DFT results

r2SCAN+rVV10 run on CsPbH3 (Pm-3m) finished: mass density = 5.85 g/cc, ΔE vs. competing phases = 171 meV per atom, E_coh = 2.17 eV atom⁻¹, total DOS at the Fermi energy = 0.01 per eV per atom
r²SCAN run on Li2AcV2O6 (P4/mmm) finished: enthalpy of formation = -2.81 eV atom⁻¹
r2SCAN+rVV10 run on Sn2BiF (P1) finished: mass density = 6.78 g/cc, ΔE vs. competing phases = 58 meV per atom, E_coh = 3.45 eV atom⁻¹
r2SCAN+rVV10 run on Ag3PtSbTe4 (P2_1, #4) finished: cell volume per atom = 24.8 A^3/atom
r2SCAN+rVV10 run on Sc2MnAlBi (Pmc2_1, #26) (remark: the magnetic order is undecided) finished: largest atom-resolved magnetic moment = 3.52 Bohr magnetons, μ0M = 0.33 T, abs(P(EF)) = 25 %, ferromagnetic stabilization energy relative to the lowest competing magnetic order = 2 meV per magnetic atom
r²SCAN run on Al2Si2O7 (C2/m), (111) surface (remark: perhaps lowered by a distortion) finished: E_surf = 0.70 J/m^2
HSE06 run on MgTiO2 (P-1, #2) finished: total magnetic moment per atom = 0.00 μB/atom
r²SCAN run on Sc3O5 (P1, #1) finished: cell volume per atom = 12.1 A^3/atom
r2SCAN+rVV10 run on LaAgSb2O5 (P422) finished: total magnetic moment per atom = 0.00 μB/atom
r²SCAN run on TaGe9 (Cmcm, #63) finished: enthalpy of formation = 0.01 eV atom⁻¹
r2SCAN+rVV10 run on GaHfF7 (Fddd, #70) finished: total magnetic moment per atom = 0.00 μB/atom
r²SCAN run on Ca4CoN4 (I4/m, #87) finished: enthalpy of formation = -0.67 eV atom⁻¹
HSE06 run on Ba2RhO5 (Pnma) finished: theoretical band gap = 1.61 eV
r²SCAN run on Ni3Ta7O19 (P6_3/m, #176) finished: enthalpy of formation = -2.62 eV atom⁻¹
r²SCAN run on YScF6 (Pmn2_1, #31) finished: enthalpy of formation = -4.35 eV atom⁻¹
r²SCAN run on ScNb2Pd (P4/mmm, #123) finished: mass density = 7.74 g/cc, ΔE vs. competing phases = 235 meV per atom, E_coh = 5.47 eV atom⁻¹, total DOS at the Fermi energy = 0.78 per eV per atom